DFT results

Co₆Zn₃Al₂Ga (Cmmm, orthorhombic); DFT-HSE06; mean density of states in a window of roughly ±0.4 eV centred on EF: 0.292 states/eV per atom
Fe₅CoRh₂ (P4/mmm, tetragonal); DFT-PBEsol; mean density of states in a window of roughly ±0.4 eV centred on EF: 0.806 states/eV per atom; spin polarization P close to the Fermi level: -45.92 %; GH: 97.46 GPa; Young's modulus (Voigt–Reuss–Hill average): 254.3 GPa; highest zone-center phonon frequency of the computed cell: 309.0 1/cm; largest atomic spin magnetic moment: 2.942 Bohr magnetons